DFT results

According to transition-state theory on ωB97M-V//r2SCAN+rVV10, the reaction O-Si(OEt)3* + H2O → O-Si(OH)(OEt)2* + EtOH (co-reactant's ligand exchange; following O-H* + Si(OEt)4 → O-Si(OEt)3* + EtOH; the grafted Si is bonded to one O of the surface) on α-cristobalite SiO2(101) surface with a single-silanol density of 4.9 nm⁻² (A = 1.63 nm² per surface cell) (remark: r2SCAN+rVV10 missed its lab check on barriers; a higher saddle may lie on the way) has a log₁₀ of the first-order rate constant for reaction from the adsorbed state, in s⁻¹, at 300 °C of -0.2 and a log₁₀ of the first-order rate constant for reaction from the adsorbed state, in s⁻¹, at 400 °C of 1.5.